- the reaction TaF5* + H* → TaF4* + HF* on Si-terminated TaSi2(10-12) precovered with 13.8 H per nm², 1.53 nm² cell: RPBE//rev-vdW-DF2 (remark: the surface itself rearranges; the barrier may be too high, as the path starts above the reactants' lowest state; the layer rearranges into a higher form than its reference, and a lower one may exist; the barrier may be too low, as DFT didn't follow the whole path; DFT didn't follow the whole path) reaction barrier referenced to the separately adsorbed reactants 2.57 eV
- gas-phase dissociative ionization e⁻ + BMe3(thf) → BMe3⁺ + THF + 2 e⁻, thf: tetrahydrofuran: B2GP-PLYP-D3(BJ)//ωB97X-D3(BJ) (remark: not checked against measurements) thermodynamic energy threshold E_thr at 0 K 10.08 eV
- AlN with 6.25% cation-site Zr doping compensated by 2.08% cation-site vacancies in the layered-hexagonal (h-BN-type) phase, layers held planar, clamped to the wurtzite phase's (0001) plane at 0% biaxial strain, one quasi-random Al44Zr3N48 cell: r²SCAN+rVV10 (remark: not checked against measurements) cell parameter a 3.149 Å, lattice constant c 4.440 Å
- the aqueous oxidation of the Ge-H bond of GeH3-H by H2O2 with NH3, 3 further explicit waters, etchant at 1 mol/L, its parts already together, one-step oxidation: LC-ωPBE-D3(BJ)/SMD//B3LYP-D4 (remark: this method missed its lab check; B3LYP-D4 and ωB97M-V disagree, so the saddle may be misplaced; ωB97M-V's barriers for Ge and SiGe are far above those from measured etch rates) activation free energy at 25 °C (largest rise from the reactants or any earlier minimum) 186.3 kJ mol⁻¹, log10 of the Eyring rate constant per bond (s⁻¹) at 25 °C and 1 M preassociated etchant -19.8
- GaAs, complex formed by a Ga-on-As antisite defect and a Zn-for-Ga substitution, charge 0, spin 1/2, about Cs symmetry, nucleus: As with 4 Ga at 2.45 to 2.46 Å, 4.02 Å from the atom with the most spin, mean of 2 alike: HSE06 (remark: probably depends on the cell's size; the isotropic part lacks core polarization; in a test radical the isotropic part was over 25% off the all-electron value) A_iso(⁷⁵As) 30.4 MHz, ⁷⁵As dipolar hyperfine coupling A_dip (A∥ = A_iso + 2A_dip) 24.1 MHz
- Ta4N5 [I4/m], migration of the F interstitial, on the way F takes a site of N and pushes that atom out, in the slowest direction, within the (001) plane: PBEsol + harmonic transition-state theory on rescaled r²SCAN geometries and vibrations (remark: not checked against measurements; the barrier for three-dimensional diffusion is at rougher settings; one hop wasn't confirmed by a DFT saddle, so a barrier may be higher; most of the impurity would be trapped at vacancies, so a measured diffusivity would be lower) log₁₀ D (D in m²/s) at 100 °C -60.0, log₁₀ D (D in m²/s) at 400 °C -36.4, log₁₀ D (D in m²/s) at 800 °C -25.4, activation energy for diffusion from the Arrhenius slope at 400 °C 3.93 eV, common logarithm of the diffusion frequency factor D₀ in m²/s at 400 °C -7.0
- Ru(0001) (clean), band of the C-C stretch of CH bonded to two C and Ru (mixed with the bend of CH bonded to two C and Ru; the 4th highest in wavenumber of 4 such; one mode per cell) at the reacting site after the step C5H5* → C5H4* + H* (earlier: Cp is adsorbed alone), 1.0 nm² cell: rev-vdW-DF2 (remark: the product may have lower forms) average length of the stretching bonds 1.478 Å
- Pt [Fm-3m], migration of the P interstitial, under 1 bar each of PH3 and H2, as if the solution stayed dilute and no compound formed: r²SCAN + harmonic transition-state theory (remark: not checked against measurements; run without spin, though r2SCAN would give the crystal moments; the small cell strains the saddle, raising its energy) log₁₀ of the permeability Φ (atoms m⁻¹ s⁻¹) at 100 °C 1.8, log₁₀ of the permeability Φ (atoms m⁻¹ s⁻¹) at 400 °C 11.3
- the third transition state in the aqueous cleavage of the Ge-O bond of Ge(OH)F2-OSiH3 (a cluster model of SiGe's oxide) by HF, 3 further explicit waters, etchant at 1 mol/L, associative path; at this point: 2 H transfers: ωB97M-V/SMD//B3LYP-D4 Wiberg bond order (WBO) of the germanium–oxygen bond to the leaving group 0.47, charge of the central Ge in Knizia's intrinsic atomic orbital scheme 1.82 e, q_IAO(leaving O) -0.88 e
- clean P-terminated Si(001)-(2×1), neutral N atom on Si's site, 2.36 nm² cell: HSE06-D3(BJ)//r²SCAN+rVV10 (remark: r2SCAN+rVV10 missed its lab check; includes a rearrangement of the surface; the dopant has lost some of that site's bonds) segregation energy from layer 9 to layer 2, negative if favorable -0.01 eV, energy of the atom in the third layer between the dimer rows relative to the ninth layer 0.37 eV
- HfSiO4 [I41/amd], Ti on Hf's site next to a vacancy of O, charge -1, spin 1/2, about Cs symmetry, nucleus: O with 1 Si at 1.64 Å, 1 Hf at 2.09 Å and 1 Ti at 2.21 Å, 2.21 Å from the atom with the most spin: HSE06 (remark: the sign means little, as η is near 1) ¹⁷O quadrupole coupling constant -3.34 MHz, electric field gradient asymmetry parameter 0.94
- bare Co(0001), ordered monolayer of the thiol C12H10S (R-SH → RS* + ½ H2, R = biphenyl-4-yl), 3.81 molecules per nm², 2 per cell: BEEF-vdW on rev-vdW-DF2 geometries (remark: this kind of calculation missed its lab check; such changes were mostly too negative) coating-induced work function change -1.27 eV
- amorphous In-Ga-O with In:Ga = 2:1, O atom (bonded to 2 In and 1 Ga; to 2 In and 2 Ga without the defect; 3.26 Å from the defect) at two interstitial H from a split H2 (charge 0; as one H on metal and a hydroxyl; the metals nearest to either H are In at 1.7 Å, Ga at 2.5 Å, In at 2.7 Å, In at 2.8 Å and In at 3.0 Å): r2SCAN (remark: such values missed their lab check; a learned potential made the glass; the sign means little, as η is near 1) ¹⁷O quadrupolar coupling constant C_Q 2.65 MHz, quadrupolar asymmetry parameter η_Q 0.99
- an O vacancy with added H near the interface of amorphous ZrO2 on amorphous Al2O3, 1.9 Å into the amorphous Al2O3 from interface 1: r2SCAN (remark: one site in one model; a lower structure may be missing; the passivant doesn't stay bonded at the defect; includes a wider rearrangement of the stack; not checked against measurements) binding energy E_b referenced to an isolated H atom, positive for a bound state, for the Fermi level at the valence band maximum of amorphous ZrO2 4.37 eV, binding energy with respect to atomic H (positive = exothermic binding) at E_F = E_V + E_g/2 of amorphous ZrO2 2.37 eV
- (110) MgF2 surface, ligand transfer F* + SiBr4 → Br* + SiFBr3, which hands Br to a top Mg atom (originally bonded to 5 F), 1.58 nm² cell: r²SCAN+rVV10 (remark: not checked against measurements) adsorption energy before reaction (negative if bound) -0.77 eV, reaction energy before product desorption, relative to the separated reactants -0.61 eV
- protonolysis reaction In(OH)Cl2(g) + H2O(g) → In(OH)2Cl(g) + HCl(g): collision-limit rate theory on PW6B95-D3(BJ)//ωB97X-D3(BJ) (remark: the same calculation in ωB97M-V missed its lab check on rates; no saddle was found, and the real rate may be far lower) decadic logarithm of an upper limit on the reaction rate constant in cm³ per molecule per second at 100 °C in the high-pressure limit -21.4, decadic logarithm of an upper limit on the reaction rate constant in cm³ per molecule per second at 200 °C in the high-pressure limit -18.9, decadic logarithm of an upper limit on the reaction rate constant in cm³ per molecule per second at 300 °C in the high-pressure limit -17.2, decadic logarithm of an upper limit on the reaction rate constant in cm³ per molecule per second at 400 °C in the high-pressure limit -16.0